{"formula": "rhombohedral Ti₃N", "sg": "R3̄c", "case": "Sb at infinite dilution", "xc": "r2SCAN", "Sb solution enthalpy [eV]": 1.60, "solution energy of Sb at the solubility limit [eV]": 3.37, "Sb solute misfit volume ΔV [Å3]": 4.2}
{"formula": "TaIr2Te2", "sg": "Pbam", "xc": "r²SCAN+rVV10", "formation energy from the elements [eV atom⁻¹]": -0.41}
{"formula": "orthorhombic Ba₂La₂Co₄O₁₁", "sg": "Pmmm", "xc": "r²SCAN+U", "maximum local magnetic moment [μ_B]": 2.60, "magnetization [T]": 0.00, "Fermi-level spin polarization magnitude [%]": 0.00, "E(lowest non-FM order) − E(FM) [meV per magnetic atom]": -72}
{"formula": "Pd4AlSb", "sg": "Pnma", "xc": "r2SCAN", "formation energy from the elements [eV atom⁻¹]": -0.63}